{"compound": "Ge-for-Zr substitution at the (010)-plane 180° ferroelectric domain wall in o-phase (Pca2_1) ZrO₂", "system": "tetragonal mode preserved across the wall, polar layers in registry, charge state 0, defect at (0, 0, 0) in the nonpolar parent cell, one defect per 54 Å² of wall, wall motion with O remaining inside its cation tetrahedron", "method": "LDA on r2SCAN+rVV10 geometries", "remark": "not checked against measurements; the wall slides freely from some places; may be far too low, as this method favours a form midway through the step", "barrier for the wall to step through the defect (easier direction) [eV]": 0.082, "barrier for the wall to step through the defect (harder direction) [eV]": 0.295}
{"compound": "Lu_Al substitutional defect at the 180° DW on (10-10) in wz-AlN", "system": "zigzag IDB* wall, defect charge q = 0, A_wall = 185 Å² per defect, flat-wall switching path", "method": "PBEsol on r2SCAN+rVV10 geometries", "remark": "not checked against measurements", "barrier for the wall to step through the defect (easier direction) [eV]": 5.526, "barrier for the wall to step through the defect (harder direction) [eV]": 5.646, "highest overall climb for the wall to pass the defect (easier direction) [eV]": 5.652, "highest overall climb for the wall to pass the defect (harder direction) [eV]": 5.652, "barrier for the same area of wall without the defect [eV]": 5.594}